low-density amorphous InGaZnO4 (5.53 g/cm³), Ga atom (bonded to 4 O; 2.90 Å from the defect) at interstitial H (charge +1; as a hydroxyl; nearest metals Ga at 2.4 Å, In at 2.7 Å, Ga at 2.8 Å, Zn at 2.9 Å and Ga at 2.9 Å) by r2SCAN meta-GGA (remark: not checked against measurements; a learned potential made the glass; without the cell's charged background, about 0.2 eV higher per unit of positive charge; with the core hole its sign may differ) → initial-state Ga 1s binding-energy shift (relative to its element's mean in the defect-free film) 0.11 eV, initial-state Ga 1s binding-energy shift (relative to the same atom without the defect) 0.17 eV
bare bixbyite-type In2O3(111), ligand transfer O* + NbF5 → O-NbF4* + F*, which hands F to a top In atom (originally bonded to 5 O), 1.78 nm² surface cell by RPBE//r2SCAN+rVV10 (remark: not checked against measurements) → adsorption energy before reaction (negative if bound) -0.97 eV, reaction energy (from the separated reactants to the product) -0.84 eV, reaction energy (from the separated reactants to the product, at the best site found) -0.64 eV
hydroxylated α-cristobalite SiO2(101) surface with a single-silanol density of 4.9 OH/nm², etch step (*O)3Si(OH) + H2O(g) + H2O(g) → (*O)2Si(OH)2 + *OH + H2O(g) (H2O breaking the Si-O back bond, with a second H2O as the proton's relay), 1.63 nm² surface cell by RPBE//r2SCAN+rVV10 (remark: not checked against measurements; a better way to the gas may need less) → desorption energy of the gaseous product 0.15 eV
Si-C bond scission in Si(OH)3-CH3 (low-k SiCOH cluster model) by aqueous F⁻ in the presence of NH4⁺, associative mechanism, 3 additional explicit waters, preformed etchant complex at 1 mol/L by LC-ωPBE-D3(BJ)/SMD//B3LYP-D4 (remark: this method missed its lab check) → Gibbs energy of the reactant complex relative to the separated reactants (25 °C) 14.8 kJ/mol, Gibbs energy of the first transition state relative to the separated reactants (Si-F forms, 25 °C) 59.1 kJ/mol, Gibbs energy of the intermediate relative to the separated reactants (adduct, 25 °C) 46.5 kJ/mol, Gibbs energy of the second transition state relative to the separated reactants (Si-C breaks and H transfer, 25 °C) 175.5 kJ/mol, Gibbs energy of the product complex relative to the separated reactants (25 °C) -58.5 kJ/mol
bare Rh(111), P atom (bonded to 3 H, and to Rh of the surface) of intact adsorbed PH3, coverage 1.01 per nm² by PBEsol ΔSCF on r2SCAN+rVV10 geometries (remark: not checked against measurements; at best metastable, as a reacted form is lower) → core-level P 2p3/2 binding-energy shift (relative to P bonded to 3 H in gaseous PH3, after adding the adsorbate-free surface's work function) -1.16 eV
body-centered cubic tantalum, diffusion of interstitial F, path: the lowest for long-range travel by r2SCAN meta-GGA (remark: the same calculation in PBEsol missed its lab check) → migration volume (positive if pressure raises the barrier) 1.9 Å³, slope of the migration barrier with tensile biaxial strain in the (110) plane (minimum over orientations) -30 meV/%, slope of the migration barrier with tensile biaxial strain in the (110) plane (maximum over orientations) -7 meV/%, slope of the migration barrier with tensile strain under uniaxial stress along [100] (minimum over orientations) -16 meV/%, slope of the migration barrier with tensile strain under uniaxial stress along [100] (maximum over orientations) 15 meV/%
gallium nitride, Ca-Li pair (Ca_Ga–Li_Ga), charge -2, Cs symmetry, atom: the defect's Li, with 4 N as neighbours by r2SCAN meta-GGA (remark: the defect has a further local mode, which wasn't calculated; further local modes may be missing) → single-atom (Einstein) wavenumber (stiffest axis, with all other atoms held) 497 cm-1, single-atom (Einstein) wavenumber (middle axis, with all other atoms held) 490 cm-1, single-atom (Einstein) wavenumber (softest axis, with all other atoms held) 441 cm-1
the gas-phase dissociative ionization e⁻ + NbH4 → NbH3 + H⁺ + 2 e⁻ by PBE0-D3(BJ)//ωB97X-D3(BJ) (remark: not checked against measurements; a structure keeps a stray imaginary mode) → thermochemical threshold energy at 0 K 16.26 eV
electron-attachment-induced cleavage of vapor-phase S(O)H2 into neutral H2S and the atomic oxygen anion by CCSD(T)//ωB97X-D3(BJ) (remark: not checked against measurements) → thermochemical threshold energy at 0 K 1.28 eV
the reactant complex of the gas-phase abstraction Mo(N(CH3)2)4 + H → Mo(CH3NCH2)(N(CH3)2)3 + H2, doublet by PW6B95-D3(BJ)//ωB97X-D3(BJ) (remark: not checked against measurements) → enthalpy at 298 K relative to the separated reactants -150.4 kJ/mol
adlayer of N(CH3)2 on Si-terminated TiSi2(111) in the C54 phase, surface cell area 1.36 nm² by r2SCAN+rVV10//rev-vdW-DF2 (remark: not checked against measurements; the surface itself rearranges; may be far too high, as forms that rebuild the surface were set aside) → mean formation energy per adsorbate (6.6 per nm², against CH4(g), NH3(g) and H2(g)) 1.98 eV, mean formation energy per adsorbate (7.3 per nm², against CH4(g), NH3(g) and H2(g)) 2.20 eV, mean formation energy per adsorbate (8.1 per nm², against CH4(g), NH3(g) and H2(g)) 2.56 eV, mean formation energy per adsorbate (8.8 per nm², against CH4(g), NH3(g) and H2(g)) 3.15 eV
hydrogen-passivated silicon (110) surface outside the reaction site, reaction SnCl2(g) → SnCl2* (addition to dangling bonds; the Sn atom bridges the two sites) at two bonded surface atoms (bare Si and bare Si), 1.25 nm² surface cell by r2SCAN+rVV10 → zero-point correction to the activation barrier (from the adsorbed state) 0.00 eV, zero-point correction to the transition-state energy (relative to the separated reactants) 0.02 eV, zero-point correction to the reaction energy (from the separated reactants to the product) 0.05 eV
amorphous HfO2, reaction Hf-O + H2O → Hf-OH + H-O of one molecule with one Hf-O bond, at one 2.2 Å bond picked as typical, with the attacked Hf bonded to 6 O, and the leaving O to 4 Hf at angles of 99°, 102° and 105° to the bond by rev-vdW-DF2 on r2SCAN+rVV10 geometries (remark: not checked against measurements; a learned potential made the glass; other bonds change too; the search is unsure in glasses with a metal) → energy of the molecule beside the bond before it reacts (relative to the free gas and the empty glass) -1.09 eV
bare Pt(111), one impact of a neutral 6.8 eV Xe atom, incident at 45° from the normal, on a line that passes 1.59 Å from Pt at the top and 1.69 Å from Pt at the top, slab at 0 K, at the moment of the greatest force on the projectile by PBEsol on r2SCAN geometries (remark: not checked against measurements; one trajectory, not a mean) → potential energy (relative to the slab at rest and the projectile far away) 1.87 eV
the gas-phase reaction FeBr → Fe + Br by PBE0-D3(BJ) (remark: a ground state's spin is unsure) → Fe-Br distance to the leaving ligand in the reactant 2.243 Å, total Wiberg-Mayer bond order to the leaving ligand 0.81, relaxed force constant of the bond that breaks 188 N/m, Bader charge on the leaving ligand in the reactant -0.56 e, electronic dissociation energy to unrelaxed fragments 301 kJ/mol
SiClF3* on Co/Si-terminated CoSi(100) by rev-vdW-DF2 (remark: this method missed its lab check on binding energies) → harmonic free energy of adsorption at 10 Pa (200 °C) 0.78 eV, harmonic free energy of adsorption at 10 Pa (300 °C) 1.01 eV, harmonic free energy of adsorption at 10 Pa (400 °C) 1.24 eV
In-Ga-Zn oxide (amorphous, 5:1:3 metal atomic ratio), Zn atom (with a share of the trapped electrons; neighbours O at 1.98, 2.06, 2.09 and 2.22 Å; nearest metal In at 2.55 Å; 2.3 Å from the defect) at an O vacancy holding one H (charge -1; as H on metal; the missing O was bonded to 2 In, 1 Ga and 1 Zn; nearest metals Ga at 2.0 Å, In at 2.2 Å, In at 2.2 Å, Zn at 2.3 Å and In at 3.4 Å) by r2SCAN meta-GGA (remark: such values missed their lab check; a learned potential made the glass; it may ionize in a larger cell; metals trap two of the electrons, and in HSE06 such forms are almost never as stable as charge +1) → quadrupole coupling C_Q of ⁶⁷Zn -8.4 MHz, field-gradient asymmetry η 0.36
the reaction Ti(CH3CH(CH3)O)4* + H* → Ti(CH3CH(CH3)O)3* + CH3CH(CH3)OH* on N/Ti-terminated TiN(100) by rev-vdW-DF2 (remark: this method missed its lab check; the saddle is only one stage's, and another may be higher; DFT didn't follow the whole path) → activation barrier from the separately adsorbed reactants 1.64 eV
(001) SrO/BaO superlattice in the rock-salt structure, 2/1 cation-layer stacking, stress-free by r2SCAN+rVV10 (remark: not checked against measurements) → energy relative to 0.667 rock-salt SrO + 0.333 rock-salt BaO 73.3 meV per formula unit
freestanding Hf0.5Zr0.5O2 membrane with (101) faces and 5 cation layers, derived from the tetragonal P42/nmc polymorph, orientation given in the axes of a 3.6 × 3.6 × 5.2 Å cell, Hf planes alternating with Zr planes, 2 H2O per surface, in-plane cell area 45 Å² by r2SCAN+rVV10 (remark: not checked against measurements; it may have no barrier to the lower form; sensitive to the arrangement of H; only metastable) → mean bond length of O bound to 3 cations (at the face with the lower vacuum level) 2.13 Å, mean Bader charge of O bound to 3 cations (at the face with the lower vacuum level) -1.30 e, mean bond length of O bound to 4 cations (at the face with the lower vacuum level) 2.26 Å, mean Bader charge of O bound to 4 cations (at the face with the lower vacuum level) -1.35 e, mean bond length of OH bound to 1 cation (at the face with the lower vacuum level) 2.02 Å, mean Bader charge of OH bound to 1 cation (at the face with the lower vacuum level) -0.65 e
H elimination from the CH3CH(CH2)CH3 ligand of Ta(CH3CH(CH2)CH3)Br4* to give Ta(CH3C(CH2)CH3)Br4* and H* on Al-terminated Al3Ta(110) by optB88-vdW//rev-vdW-DF2 (remark: the same calculation in rev-vdW-DF2 missed its lab check; the barrier may be too low, as DFT didn't follow the whole path) → activation barrier from the adsorbed reactant 1.51 eV
a free-standing (0001) film of 7 cation layers cut from wurtzite (P63mc) ZnO, bare by r2SCAN on r2SCAN+rVV10 geometries (remark: not checked against measurements; unsure, as the film's gap is nearly or fully closed in r2SCAN+rVV10; includes the effect of the field from its faces' net charge) → excess energy per surface area (mean of both faces, relative to the crystal) 1.930 J/m², energy relative to the bulk wurtzite (P63mc) phase 311.0 meV per cation
reaction MoO(PhEt)* → MoO* + PhEt* on Mo(111), PhEt: ethylbenzene by harmonic transition-state theory on r2SCAN+rVV10//rev-vdW-DF2 (remark: the same calculation in rev-vdW-DF2 missed its lab check on barriers) → log10 of the forward rate constant in s⁻¹ (200 °C) 5.2, log10 of the forward rate constant in s⁻¹ (300 °C) 6.6, log10 of the forward rate constant in s⁻¹ (400 °C) 7.6, log10 of the backward rate constant in s⁻¹ (300 °C, per site at unit coverages) 8.3
C-type yttrium oxide, O vacancy, charge +1, spin 1/2, about C1 symmetry, nucleus: Y with 5 O at 2.21 to 2.31 Å, with the most spin by PBEsol on HSE06 geometries (remark: hardly checked against measurements for such a metal; the orbital term is left out, and may be large; the isotropic part lacks core polarization) → isotropic ⁸⁹Y hyperfine coupling a -62.4 MHz, axial ⁸⁹Y hyperfine coupling b (A∥ = a + 2b) -5.90 MHz
Aurivillius-phase SrBi2Ta2O9 (Cmc21), Ga on Bi's site by HSE06 hybrid DFT (remark: a further charge may be stable; a charge may not be stable) → highest stable charge 0.00 e
amorphous ternary oxide containing indium and zinc in a mole ratio of 1 to 3, O atom (bonded to 4 Zn; 3.73 Å from the defect) at an O vacancy holding one H (charge +1; as H on metal; the missing O was bonded to 2 In and 2 Zn; nearest metals In at 2.1 Å, Zn at 2.2 Å, In at 2.5 Å, Zn at 2.7 Å and Zn at 2.7 Å) by r2SCAN meta-GGA (remark: such values missed their lab check; a learned potential made the glass; the sign means little, as η is near 1) → quadrupole coupling C_Q of ¹⁷O 2.96 MHz, field-gradient asymmetry η 0.94
tungsten (Im-3m), P trapped at a vacancy, P in 14-fold W coordination by r2SCAN meta-GGA → vibrational energy ħω of P in the fixed host (lowest of three modes) 18 meV, vibrational energy ħω of P in the fixed host (middle of three modes) 18 meV, vibrational energy ħω of P in the fixed host (highest of three modes) 18 meV
In-Ga-Zn oxide (amorphous, 2:2:1 metal atomic ratio), O atom (bonded to 2 In and 2 Zn; 2.88 Å from the defect) at interstitial H (charge -1; as a hydroxyl; nearest metals Zn at 2.5 Å, In at 2.7 Å, Zn at 2.7 Å, In at 3.0 Å and Ga at 3.1 Å) by HSE06 on r2SCAN geometries (remark: such values missed their lab check; a learned potential made the glass; metals trap two of the electrons, and in HSE06 such forms are almost never as stable as charge +1) → quadrupole coupling C_Q of ¹⁷O 2.67 MHz
gas-phase reaction [SiCl2]2 → 2 SiCl2 by a collision-limit estimate on ωB97M-V//PBE0-D3(BJ) (remark: not checked against measurements) → log10 of an upper bound on the high-pressure rate constant in s⁻¹ (200 °C) 9.3, log10 of an upper bound on the high-pressure rate constant in s⁻¹ (300 °C) 10.8, log10 of an upper bound on the high-pressure rate constant in s⁻¹ (400 °C) 11.8
*CH3NH → *CH2NH + *H over Ni(111) by RPBE//rev-vdW-DF2 → activation barrier from the adsorbed reactant 0.90 eV
an isolated pair of neutral Ag and Ir atoms, lowest electronic state found, spin-unrestricted by scalar-relativistic r2SCAN → net number of unpaired spins (1.3 Å apart) 2, net number of unpaired spins (1.4 Å apart) 2, net number of unpaired spins (1.5 Å apart) 2, net number of unpaired spins (1.6 Å apart) 2, net number of unpaired spins (1.8 Å apart) 2, net number of unpaired spins (2 Å apart) 2
gas-phase reaction Cu(acac)(C2Me2) → Cu(acac) + butyne, C2Me2: 2-butyne, acac: acetylacetonato, butyne: 2-butyne by ωB97M(2)//PBE0-D3(BJ) (remark: this method missed its lab check) → bond dissociation enthalpy at 298 K 171.5 kJ/mol